Crystal  Space group  Case  Method  Result  expt.
Hg3BeTe4  R3m  -  r²SCAN  lattice constant a 4.487 Å; lattice constant c 44.41 Å; density 7.213 g/cm³; mean distance to the nearest neighbour 2.691 Å  -
β-MnO2  P4_2/mnm  -  r²SCAN  lattice constant a 4.383 Å; lattice constant c 2.861 Å; density 5.252 g/cm³; mean distance to the nearest neighbour 1.874 Å  a = 4.44 Å (polianite), density 5.026 g/cm³ (rutile)
Pb4S3Te  C2/m  -0.75% strain applied along the [100] axis  HSE  lattice constant a 14.23 Å; lattice constant b 4.323 Å; lattice constant c 7.477 Å; density 7.713 g/cm³; mean distance to the nearest neighbour 3.013 Å; shortest distance from Te to its first shell of neighbours 3.157 Å  -
BaSrGa6AlIn  Imm2  (010) in-plane biaxial strain of +2%  r²SCAN  lattice constant a 6.588 Å; lattice constant b 6.365 Å; lattice constant c 22.38 Å; density 5.556 g/cm³; mean distance to the nearest neighbour 2.822 Å; shortest distance from In to its first shell of neighbours 2.720 Å  -
MnAu6Ag2  C2/m  (100) in-plane biaxial strain of -1.2%  r²SCAN  lattice constant a 9.333 Å; lattice constant b 4.001 Å; lattice constant c 8.650 Å; density 15.70 g/cm³; mean distance to the nearest neighbour 2.852 Å; shortest distance from Ag to its first shell of neighbours 2.868 Å  -
Pt2In  P6_3/mmc  -  r²SCAN  lattice constant a 4.548 Å; lattice constant c 5.664 Å; density 16.53 g/cm³; mean distance to the nearest neighbour 2.694 Å; shortest distance from Pt to its first shell of neighbours 2.626 Å; longest distance from Pt to its first shell of neighbours 2.983 Å  -
SrBiFeNbO6  R3  (0001) in-plane biaxial strain of -2.25%  r²SCAN  lattice constant a 5.642 Å; lattice constant c 13.96 Å; density 7.008 g/cm³; mean distance to the nearest neighbour 2.051 Å; shortest distance from O to its first shell of neighbours 1.901 Å; longest distance from O to its first shell of neighbours 2.139 Å  -
SrAuGe2  Cmcm  -  r²SCAN  lattice constant a 4.585 Å; lattice constant b 18.50 Å; lattice constant c 4.333 Å; density 7.770 g/cm³; mean distance to the nearest neighbour 2.769 Å; shortest distance from Ge to its first shell of neighbours 2.529 Å  -